Computed values

Formula	Space group	System	Method	V/N [A^3/atom]
Ba2MnFeO6	P4/mmm	-1.6% axial strain in the [100] direction	PET-OMat-S (machine-learned potential)	12.9